Calculated properties

Crystal & Symmetry & System & Theory & Remark & Result \\
\hline
CdHgTe2 & P-4m2 & - & G0W0 from r2SCAN (with r2SCAN's spin-orbit coupling added) & - & calculated least direct gap by G0W0 with spin-orbit coupling 0.49 eV; calculated excess of the least direct gap over the band gap by G0W0 with spin-orbit coupling 0.00 eV \\
In7CrAs8S32 & C2 & - & hybrid DFT (HSE06) & - & calculated band gap 2.1 eV \\
Te2Ti3 & I4/mmm & - & r2SCAN+D4 & - & net moment 0.0 μB per atom \\
In2SiSe & I-42d & - & hybrid DFT (HSE06) & - & calculated band gap 1.1 eV \\
(201) C3Cr2Hf2 surface & C2/m & - & DFT (r2SCAN) & - & work function 4.0 eV \\
As16Be8MoSi3Sn4 & I-4 & - & DFT (r2SCAN) & the magnetic order is undecided & net moment 0.1 μB per atom \\
KAu4Sn2 & I-4c2 & (100) surface & DFT (r2SCAN) & - & work function 3.2 eV \\
NbS & Fm-3m & - & DFT (r2SCAN) & - & density 6.27 g/cm³; cohesive energy 5.32 eV/atom; states at Fermi level 0.742 per eV per atom \\